Computed values

HSE run on molecular O₂ interstitial defect in a-InGaZnO₄, averaged over sites neighbouring voids (remark: a learned potential made the glass; not checked against measurements; it may sooner change its charge at most sites; a lower hop is often missed; one hop doesn't show how mobile it is; the sites that gave a value needn't be typical) finished: lowest single-hop barrier (charge 0, O2 moves to another place) = 1.91 eV
rev-vdW-DF2 run on bare Mo(110), band of the rock of CH3 bonded to three Mo (mixed with the Mo-C stretch of CH3 bonded to three Mo; the lower in wavenumber of 2 such; one mode per cell) at the reacting site after the step InMe3 → InMe2* + Me*, 1.1 nm² cell (remark: such values missed their lab check in r2SCAN+rVV10; the product may have lower forms) finished: harmonic wavenumber = 429 cm-1
r2SCAN ΔSCF run on amorphous InGaZnO_x (In/Ga/Zn molar ratio 2/3/1), O atom (neighbours Ga at 1.89 Å (which has 5 O), Zn at 2.12 Å (5 O), In at 2.24 Å (6 O), In at 2.33 Å (6 O)), pristine structure from quench run 3 (remark: not checked against measurements; a learned potential made the glass) finished: core-level O 1s binding-energy shift (relative to its element's mean in the defect-free film) = -0.74 eV
r2SCAN+rVV10 run on 2×1-reconstructed Si(100) surface with each dimer atom capped by a single hydrogen atom, reaction Si-H* + Al(acac)3 → Si-Al(acac)2* + Hacac (ligand exchange on a hydrogen-ended surface), simulation box cross-sectional area: 1.18 nm2 (remark: not checked against measurements; includes a rearrangement after desorption) finished: desorption energy of the gaseous product = -0.19 eV
transition-state theory on ωB97M-V//r2SCAN+rVV10 run on (110) surface of zinc-blende ZnS with a H₂S coverage of one per top Zn, one third of it dissociated into SH and H, etch step *Zn + *SH + HF(g) + H2O(g) → *Zn-F + H2O(g) + H2S(g) (HF turning SH into H2S, with H2O as the proton's relay), periodic surface cell, 1.22 nm² in area (remark: not checked against measurements; a lower path may exist; the products lie above the transition state; the reference surface relaxed to a lower form) finished: log10 of the rate constant of crossing the barrier in s⁻¹ (from the adsorbed state, 25 °C) = -8.9, log10 of the rate constant of crossing the barrier in s⁻¹ (from the adsorbed state, 250 °C) = 0.0, log10 of the rate constant of crossing the barrier in s⁻¹ (from the adsorbed state, 600 °C) = 4.7
PBEsol ΔSCF on r2SCAN+rVV10 geometries run on pristine Ru(0001), surface Ru atom (bonded to 9 Ru, and to N of the adsorbate; 0.1 Å above the adsorbate-free surface's top heavy atom; one of 4 alike) beside intact adsorbed Mo(NtBu)2(NMe2)2, coverage 0.63 × 10¹⁴ cm⁻² (remark: its lab check passed, but had no case like this; partly dissociated, with a bond stretched by over 18%) finished: core-level Ru 3d5/2 binding energy (from the Fermi level, calibrated to one measured line) = 279.78 eV, core-level Ru 3d5/2 binding-energy shift (relative to the substrate's own line) = -0.21 eV
HISS run on alpha-quartz germanium oxide in P3₁21, No. 152, Ge vacancy, total magnetic moment 0 μB for q = -2 and 1 μB for q = -3, metastable configuration at q = -2 (remark: a lower electronic state was found; one charge is never the lowest (negative U); an unsure charge correction; such values missed their lab check) finished: relaxation energy (charge -2, from the geometry of charge -3) = 5.53 eV
HSE06 on r2SCAN+rVV10 geometries run on bilayer of GaSe-type Ga2SeTe (Te-Ga-Ga-Se from the bottom) on SnSe2 in AbC AccA stacking, anion positions in capital letters, lowest plane first, strained to remove the lattice mismatch (remark: not checked against measurements) finished: theoretical band gap = 0.39 eV
ωB97X-D3(BJ) run on gaseous Si(CH3)2(NH2)2 finished: dipole moment = 0.10 D
ωB97M(2) with measured sublimation enthalpies run on reaction 1/2 [Cu(iPr-amd)]2(g) + 1/2 Al(CH3)3(g) → Cu(s) + 1/2 Al(iPr-amd)(CH3)2(g) + 1/2 HiPr-amd(g) + 1/4 C2H4(g), HiPr-amd: N,N'-diisopropylacetamidine, iPr-amd: N,N'-diisopropylacetamidinate (remark: the same calculation in ωB97M-V missed its lab check) finished: reaction enthalpy at 298 K = -0.70 eV
HSE run on B1 magnesium monoxide, Au replacing Mg, net spin moment: 1 μB for charge 0, 0 μB for charge -1 (remark: such values missed their lab check) finished: relaxation energy (charge 0, from the geometry of charge -1) = 1.32 eV, Huang Rhys factor (charge 0, from the geometry of charge -1) = 21, effective phonon energy (charge 0, along the 0/-1 configuration coordinate) = 54 meV, relaxation energy (charge -1, from the geometry of charge 0) = 1.43 eV, Huang Rhys factor (charge -1, from the geometry of charge 0) = 23, effective phonon energy (charge -1, along the 0/-1 configuration coordinate) = 54 meV
r²SCAN run on Mo at the Σ9 (114)[1-10] symmetric tilt grain boundary in fcc Rh, one solute atom per 1.23 nm² (remark: not checked against measurements; the host has moments that may be an artifact; the fracture surfaces are metastable) finished: free-surface segregation energy from a substitutional site in bulk Rh (negative if bound) (solute at its most stable site on either fracture surface) = -0.47 eV
r2SCAN-D4/SMD//B3LYP-D4 run on the aqueous cleavage of the Ge-Ge bond of GeH3-GeH3 (a cluster model of germanium) by NH2O⁻, 3 further explicit waters, etchant at 1 mol/L, direct path with no adduct (remark: this method missed its lab check; the change with temperature is unreliable; ωB97M-V's barriers for Ge and SiGe are far above those from measured etch rates) finished: log10 of the Eyring rate per bond in s⁻¹ (80 °C, 1 mol/L of etchant) = -4.3
rev-vdW-DF2//r2SCAN+rVV10 run on fluorinated β-Ga₂O₃(010) with 11.6×10¹⁴ F/cm², ligand transfer F* + CH3COCl → Cl* + CH3COF, which hands Cl to a top Ga atom (originally bonded to 3 F and 2 O), periodic surface cell, 1.37 nm² in area (remark: not checked against measurements; the ligand ends on another atom; the surface is metastable, as it has a lower form) finished: reaction energy (from the separated reactants to the separated products) = -0.44 eV
DD-PBE0 on HSE06 geometries run on zinc-blende gallium monoarsenide in F-43m, No. 216, Na replacing Ga, charge -1, spin 1/2, about C3v symmetry, nucleus: Ga with 4 As at 2.44 to 2.45 Å, 5.84 Å from the atom with the most spin, mean of 3 alike finished: net spin on the atom (in its Voronoi cell) = 0.012 electrons
RPBE on r2SCAN geometries run on titanium in P6₃/mmc, No. 194, Sc substituting for Ti at the unstable stacking fault for 1/3[-12-10] slip on (10-10) (remark: not checked against measurements) finished: segregation energy (on the site nearest the fault plane, negative if bound) = -0.177 eV
LAK on r2SCAN geometries run on amorphous oxide of Ga and Zn in the atomic ratio 1:2, O atom (bonded to 1 Ga and 3 Zn; 3.86 Å from the defect) at an O vacancy (charge +2; the missing O was bonded to 4 Zn; nearest metals Zn at 2.2 Å, Zn at 2.6 Å, Zn at 2.8 Å, Ga at 3.1 Å and Zn at 3.3 Å) (remark: such values missed their lab check; a learned potential made the glass; includes a lasting rearrangement of the glass) finished: quadrupole coupling C_Q of ¹⁷O = 2.14 MHz
optB88-vdW//rev-vdW-DF2 run on atomic Cl adsorbed on Al-terminated NiAl(100) (remark: the same calculation in rev-vdW-DF2 missed its lab check) finished: adsorption energy (negative if bound) = -4.31 eV, formation energy (against HCl(g) and H2(g)) = -2.11 eV
ωB97M-V/C-PCM//B3LYP-D4 run on aqueous-phase Sn–O bond scission in the SnO₂ cluster model Sn(OH)₃-OSn(OH)₃ by HO₂⁻ without O–O cleavage in the anion, 1 M etchant, 3 more waters treated explicitly, bond from the metal to the incoming group forms first (remark: this method missed its lab check; the change with temperature is unreliable; rough, as its top isn't a saddle; the metal has fewer neighbors than in many solids, so may react far more easily than its film; the metal may hold too few waters; ωB97M-V's barriers on metals are below measured ones; forms with a further bridge, which can be much lower, were left out) finished: log10 of the Eyring rate per bond in s⁻¹ (80 °C, 1 mol/L of etchant) = 5.8
harmonic transition-state theory on rev-vdW-DF2 run on reaction Ni(acac)2* + H* → Ni(acac)* + Hacac* on Al-terminated Ni2Al3(10-11), Hacac: acetylacetone (enol), acac: acetylacetonate (remark: this method missed its lab check on barriers; a much lower path may exist; only an estimate, as no saddle converged) finished: log10 of the forward rate constant in s⁻¹ (200 °C, per site at unit coverages) = -19.8, log10 of the forward rate constant in s⁻¹ (300 °C, per site at unit coverages) = -14.0, log10 of the forward rate constant in s⁻¹ (400 °C, per site at unit coverages) = -9.9, log10 of the backward rate constant in s⁻¹ (300 °C, per site at unit coverages) = -17.0
r2SCAN+rVV10 run on MoCl₅/Al(111), clean surface, molecular adsorption, coverage 0.91 nm⁻² (remark: some Bader basins are ill defined) finished: net Bader charge on the adsorbate = -2.18 e
r2SCAN+rVV10 run on AlMe2(OiPr) adsorbed on chlorinated monoclinic HfO2(-111), with 2.3 terminal Cl and 6.9 bridging Cl per nm², molecular adsorption, coverage 0.76 nm⁻² finished: deformation energy of the surface = 0.15 eV, deformation energy of the adsorbate = 0.45 eV, interaction energy of the deformed adsorbate and surface = -1.45 eV, nonlocal dispersion term of the adsorption energy = -0.49 eV
harmonic transition-state theory on RPBE//rev-vdW-DF2 run on TaSi₂(10-12) surface reaction TaF₅* → TaF₄* + F* (Si-terminated slab, 15.7 at./nm² of preadsorbed Si), slab area 1.53 × 10⁻¹⁴ cm² per cell (remark: the layer has a lower arrangement that the search missed; the surface itself rearranges; the layer is metastable) finished: log10 of the reaction probability per collision from the gas (300 °C) = -3.7
r²SCAN run on iridium(IV) oxide in P4₂/mnm, No. 136, one S atom captured by the O monovacancy, S coordination: 3 Ir + 1 O, vacancy E_f included, S ref.: H₂S with H₂ evolved, O ref.: pure element (remark: not checked against measurements) finished: solution energy (without zero-point energy) = 2.65 eV, solution energy (with zero-point energy) = 2.60 eV